DFT results

RbTbSe₂ (space group R3̄m) was studied in HSE06 (remark: 4f levels left out), where its calculated electronic band gap equals 2.67 eV. BaMgHgAs2 (space group P3m1) was studied in HSE06, where its calculated electronic band gap equals 0.19 eV. LiSr₂PdH₅ (space group P4/mmm) was studied in HSE06, where its calculated electronic band gap equals 1.37 eV. LiLu₂CuTe₄ (space group P3m1) was studied in HSE06, where its calculated electronic band gap equals 1.13 eV. CsPt₂IrSe₆ (space group P3̄1m) was studied in HSE06, where its calculated electronic band gap equals 1.87 eV. Within HSE06, KNaSO4 (space group P31c) is found to have a calculated electronic band gap of 6.52 eV. Within r2SCAN+U, BeCrO₂ (space group P4₂/mmc) is found to have a calculated electronic band gap of 2.53 eV. CsRb₂K₂Br₅ (space group Immm) was studied in r2SCAN+rVV10, where its calculated electronic band gap equals 4.88 eV.